First-principles data

1. tetragonal CrVAl [I4mm]: PBEsol density of electronic states g(E) within roughly 0.2 eV on either side of the Fermi level 0.677 states/eV per atom, average vF 2.755 10⁵ m/s
2. hexagonal Pt2PbGa2 [P63/mmc], in the Pt2PbSi2 lattice: LDA density of electronic states g(E) within roughly 0.2 eV on either side of the Fermi level 0.342 states/eV per atom
3. cubic Laves phase NbCo2, uniaxial [111] strain of -3.6%: LDA (remark: doubtful: the average over energy may be far from the value at the Fermi level itself, and can even change the other way) density of electronic states g(E) within roughly 0.2 eV on either side of the Fermi level 1.566 states/eV per atom
4. hexagonal Ti2S [P63/mmc]: HSE06 density of electronic states g(E) within roughly 0.2 eV on either side of the Fermi level 0.419 states/eV per atom, arithmetic mean of the Voigt and Reuss shear moduli 59.34 GPa, polycrystalline Young's modulus (Hill) 156.6 GPa, elastic constant C11 184.0 GPa, elastic constant C12 138.8 GPa, elastic constant C13 86.80 GPa
5. monoclinic Pd3Au2Ga2 [C2/m]: r²SCAN density of electronic states g(E) within roughly 0.2 eV on either side of the Fermi level 0.359 states/eV per atom
6. tetragonal NbPt3 [I4/mmm], (001)-plane biaxial strain: +2.4%, cell clamped out of plane: PBEsol (remark: doubtful: the average over energy may be far from the value at the Fermi level itself, and can even change the other way) density of electronic states g(E) within roughly 0.2 eV on either side of the Fermi level 0.519 states/eV per atom
7. ScNi2Sb [Fm-3m]: LDA density of electronic states g(E) within roughly 0.2 eV on either side of the Fermi level 0.466 states/eV per atom, average vF 3.815 10⁵ m/s
8. PdTe2 [P-3m1], +3% biaxial strain in the (10-10) plane, other dimensions held: LDA density of electronic states g(E) within roughly 0.2 eV on either side of the Fermi level 0.482 states/eV per atom, average vF 6.135 10⁵ m/s, strain energy per atom 18.91 meV atom⁻¹, mean in-plane stress σ∥ (positive = tensile) 3.930 GPa